First-principles data

According to rSCAN, WRuIrPt in Pmm2 has a density of states within about 0.2 eV of the Fermi energy of 0.805 states/eV per atom and an average v_F of 3.549 10⁵ m/s.
According to DFT (PBEsol), ZrSi in Fm-3m has a density of states within about 0.2 eV of the Fermi energy of 0.244 states/eV per atom, an average v_F of 4.495 10⁵ m/s, a VRH shear modulus G of 48.94 GPa, an aggregate Young's modulus Y (VRH) of 129.6 GPa, an elastic modulus C11 of 298.4 GPa and an elastic modulus C12 of 35.48 GPa.